Computed values

We ran PBEsol ΔSCF on r²SCAN+rVV10 geometries on a Sn atom (in a molecule with no bond to the surface; bonded to 4 N) of intact adsorbed Sn(NMe2)4 on CH3-terminated amorphous SiO2 (4.1 Si-CH3 nm⁻²) (at a coverage of 0.69/nm²) (remark: not checked against measurements; one small patch, and a learned potential made the glass) and found that its core-level Sn 3d5/2 binding-energy shift (relative to Sn bonded to 4 N in gaseous Sn(NMe2)4) is -0.62 eV.
When a Sn atom (bonded to 3 N and C) of gaseous tris(dimethylamido)(isopropyl)tin (Sn(iPr)(NMe2)3) (isolated-molecule calculation) is calculated with RPBE ΔSCF on r²SCAN+rVV10 geometries, the core-level Sn 3d5/2 binding-energy shift (relative to Sn bonded to 4 C in gaseous SnMe4) is -0.01 eV.